Simulation summary

formula, case, method, result
gaseous SiCl3(NiPr2), name: trichloro(diisopropylamino)silane, ωB97M-V//ωB97X-D3(BJ), chlorine 3p content of the orbital containing the added electron in the relaxed negative ion 35 %; silicon 3s content of the orbital containing the added electron in the relaxed negative ion 27 %; silicon 3p content of the orbital containing the added electron in the relaxed negative ion 26 %; fraction of the excess-electron orbital not spanned by the occupied free-atom shells at the anion equilibrium geometry 5 %; root-mean-square (RMS) radius of the orbital occupied by the extra electron in the geometry-optimized anion 2.1 Å
gaseous Sn(CH2tBu)Cl3, name: trichloro(neopentyl)tin, ωB97M-V//ωB97X-D3(BJ), chlorine 3p content of the orbital containing the added electron in the relaxed negative ion 34 %; tin 5s content of the orbital containing the added electron in the relaxed negative ion 27 %; tin 5p content of the orbital containing the added electron in the relaxed negative ion 25 %; carbon 2p content of the orbital containing the added electron in the relaxed negative ion 8 %; root-mean-square (RMS) radius of the orbital occupied by the extra electron in the geometry-optimized anion 2.3 Å
gaseous SiCl3(O2CH), name: trichloro(formato)silane, ωB97M-V//ωB97X-D3(BJ), chlorine 3p content of the orbital containing the added electron in the relaxed negative ion 39 %; silicon 3s content of the orbital containing the added electron in the relaxed negative ion 29 %; silicon 3p content of the orbital containing the added electron in the relaxed negative ion 24 %; fraction of the excess-electron orbital not spanned by the occupied free-atom shells at the anion equilibrium geometry 5 %; root-mean-square (RMS) radius of the orbital occupied by the extra electron in the geometry-optimized anion 2.1 Å